GdMn4Al8 (#139)
functional: DFT-r2SCAN
modulus of rigidity (G): 78.5 GPa
elastic modulus: 186 GPa
transverse contraction ratio: 0.18
density ρ: 4.82 g/cm³
K: 97.6 GPa
universal anisotropy factor AU: 0.14

Ca3Sn2S7 (#173)
functional: r2SCAN+rVV10
modulus of rigidity (G): 20.5 GPa
elastic modulus: 53.7 GPa
transverse contraction ratio: 0.31
density ρ: 3.13 g/cm³
K: 45.4 GPa
universal anisotropy factor AU: 0.47

HfCu2P2 (#164)
functional: DFT-r2SCAN
modulus of rigidity (G): 70.4 GPa
elastic modulus: 181 GPa
transverse contraction ratio: 0.28
density ρ: 8.03 g/cm³
K: 140 GPa
universal anisotropy factor AU: 0.38

TaV3W4 (#47)
functional: DFT-r2SCAN
modulus of rigidity (G): 71.6 GPa
elastic modulus: 197 GPa
transverse contraction ratio: 0.37
density ρ: 14.7 g/cm³
K: 256 GPa
universal anisotropy factor AU: 0.40

C2HAgN4O2 (#14)
functional: r2SCAN+rVV10
modulus of rigidity (G): 9.2 GPa
elastic modulus: 24.9 GPa
transverse contraction ratio: 0.35
density ρ: 3.38 g/cm³
K: 23.7 GPa
universal anisotropy factor AU: 4.0

Sr3LaIn4 (P4/mmm)
functional: DFT-r2SCAN
modulus of rigidity (G): 19.8 GPa
elastic modulus: 49.8 GPa
transverse contraction ratio: 0.26
density ρ: 5.45 g/cm³
K: 34.6 GPa
universal anisotropy factor AU: 2.4

La3MgAlTe7 (P63)
functional: r2SCAN+rVV10
modulus of rigidity (G): 18.5 GPa
elastic modulus: 48.2 GPa
transverse contraction ratio: 0.30
density ρ: 5.91 g/cm³
K: 39.7 GPa
universal anisotropy factor AU: 1.4

NiRhIr (#12)
functional: DFT-r2SCAN
modulus of rigidity (G): 132 GPa
elastic modulus: 339 GPa
transverse contraction ratio: 0.29
density ρ: 15.1 g/cm³
K: 263 GPa
universal anisotropy factor AU: 0.69

Y4InAlO (#63)
functional: DFT-r2SCAN
modulus of rigidity (G): 42.4 GPa
elastic modulus: 106 GPa
transverse contraction ratio: 0.25
density ρ: 4.93 g/cm³
K: 69.3 GPa
universal anisotropy factor AU: 0.40

CuAuF5 (#2)
functional: DFT-r2SCAN
modulus of rigidity (G): 17.5 GPa
elastic modulus: 45.8 GPa
transverse contraction ratio: 0.31
density ρ: 6.16 g/cm³
K: 31.8 GPa
universal anisotropy factor AU: 4.4

Mg6Rh2Pd (P-3m1)
functional: DFT-r2SCAN
modulus of rigidity (G): 41.9 GPa
elastic modulus: 108 GPa
transverse contraction ratio: 0.28
density ρ: 5.05 g/cm³
K: 82.3 GPa
universal anisotropy factor AU: 0.90

La2CoGaC (#123)
functional: DFT-r2SCAN
modulus of rigidity (G): 43.9 GPa
elastic modulus: 112 GPa
transverse contraction ratio: 0.27
density ρ: 6.48 g/cm³
K: 81.6 GPa
universal anisotropy factor AU: 1.2

Zr5RhCu4 (#123)
functional: DFT-r2SCAN
modulus of rigidity (G): 37.4 GPa
elastic modulus: 103 GPa
transverse contraction ratio: 0.37
density ρ: 7.76 g/cm³
K: 133 GPa
universal anisotropy factor AU: 0.39

Zr6RhP2 (#189)
functional: DFT-r2SCAN
modulus of rigidity (G): 65.9 GPa
elastic modulus: 170 GPa
transverse contraction ratio: 0.29
density ρ: 6.86 g/cm³
K: 137 GPa
universal anisotropy factor AU: 0.25

MgTiRh2 (#123)
functional: DFT-r2SCAN
modulus of rigidity (G): 81.5 GPa
elastic modulus: 209 GPa
transverse contraction ratio: 0.28
density ρ: 7.84 g/cm³
K: 159 GPa
universal anisotropy factor AU: 0.07

BaAg2GaSe4 (I222)
functional: r2SCAN+rVV10
modulus of rigidity (G): 19.9 GPa
elastic modulus: 52.5 GPa
transverse contraction ratio: 0.32
density ρ: 6.04 g/cm³
K: 46.3 GPa
universal anisotropy factor AU: 0.41

Pd3Te2Se6 (#148)
functional: DFT-r2SCAN
modulus of rigidity (G): 17.3 GPa
elastic modulus: 47.3 GPa
transverse contraction ratio: 0.37
density ρ: 6.75 g/cm³
K: 58.2 GPa
universal anisotropy factor AU: 0.29

Ba2GeSbAs (#11)
functional: r2SCAN+rVV10
modulus of rigidity (G): 7.5 GPa
elastic modulus: 20.5 GPa
transverse contraction ratio: 0.37
density ρ: 5.08 g/cm³
K: 23.0 GPa
universal anisotropy factor AU: 3.9

CuNiO2 (C2/m)
functional: r2SCAN+U
modulus of rigidity (G): 69.9 GPa
elastic modulus: 185 GPa
transverse contraction ratio: 0.33
density ρ: 6.65 g/cm³
K: 161 GPa
universal anisotropy factor AU: 1.9

PtS (#84)
functional: DFT-r2SCAN
modulus of rigidity (G): 55.7 GPa
elastic modulus: 150 GPa
transverse contraction ratio: 0.34
density ρ: 11 g/cm³
K: 159 GPa
universal anisotropy factor AU: 0.41
measured: PtS (cooperite, P42/mmc): density = 10.254 g/cm³ (X-ray)

Ba2ScInO6 (Fm-3m)
functional: DFT-r2SCAN
modulus of rigidity (G): 48.9 GPa
elastic modulus: 129 GPa
transverse contraction ratio: 0.32
density ρ: 5.92 g/cm³
K: 120 GPa
universal anisotropy factor AU: 0.71

Pd6Sn2Se (P-62m)
functional: DFT-r2SCAN
modulus of rigidity (G): 34.0 GPa
elastic modulus: 94.4 GPa
transverse contraction ratio: 0.39
density ρ: 10.6 g/cm³
K: 135 GPa
universal anisotropy factor AU: 0.43

HgCd3Te4 (#115)
functional: r2SCAN+rVV10
modulus of rigidity (G): 13.5 GPa
elastic modulus: 36.7 GPa
transverse contraction ratio: 0.36
density ρ: 6.28 g/cm³
K: 42.8 GPa
universal anisotropy factor AU: 1.1

SrIr2Ga3 (Cmcm)
functional: DFT-r2SCAN
modulus of rigidity (G): 51.0 GPa
elastic modulus: 133 GPa
transverse contraction ratio: 0.30
density ρ: 10 g/cm³
K: 107 GPa
universal anisotropy factor AU: 0.79

CrMoSe4 (#187)
functional: r2SCAN+rVV10
modulus of rigidity (G): 27.7 GPa
elastic modulus: 68.7 GPa
transverse contraction ratio: 0.24
density ρ: 6.28 g/cm³
K: 35.4 GPa
universal anisotropy factor AU: 3.8

Ca2AuBi (#225)
functional: r2SCAN+rVV10
modulus of rigidity (G): 28.1 GPa
elastic modulus: 70.5 GPa
transverse contraction ratio: 0.26
density ρ: 7.57 g/cm³
K: 48.3 GPa
universal anisotropy factor AU: 0.48

Ca3MgRh (#12)
functional: DFT-r2SCAN
modulus of rigidity (G): 14.4 GPa
elastic modulus: 37.3 GPa
transverse contraction ratio: 0.30
density ρ: 2.85 g/cm³
K: 30.4 GPa
universal anisotropy factor AU: 1.3

Zr3Ir5 (Cmmm)
functional: DFT-r2SCAN
modulus of rigidity (G): 97.9 GPa
elastic modulus: 258 GPa
transverse contraction ratio: 0.32
density ρ: 15.4 g/cm³
K: 236 GPa
universal anisotropy factor AU: 0.40

Ag3SnTe4 (#121)
functional: r2SCAN+rVV10
modulus of rigidity (G): 9.0 GPa
elastic modulus: 25.4 GPa
transverse contraction ratio: 0.41
density ρ: 6.16 g/cm³
K: 46.6 GPa
universal anisotropy factor AU: 1.3

Ba9Zn4N (#87)
functional: DFT-r2SCAN
modulus of rigidity (G): 7.4 GPa
elastic modulus: 19.4 GPa
transverse contraction ratio: 0.31
density ρ: 4.59 g/cm³
K: 17.0 GPa
universal anisotropy factor AU: 2.3

PtAu3 (#166)
functional: DFT-r2SCAN
modulus of rigidity (G): 31.7 GPa
elastic modulus: 89.8 GPa
transverse contraction ratio: 0.42
density ρ: 19.3 g/cm³
K: 180 GPa
universal anisotropy factor AU: 1.3

KC2O2N5 (#2)
functional: DFT-r2SCAN
modulus of rigidity (G): 8.1 GPa
elastic modulus: 21.0 GPa
transverse contraction ratio: 0.30
density ρ: 2.11 g/cm³
K: 15.8 GPa
universal anisotropy factor AU: 2.8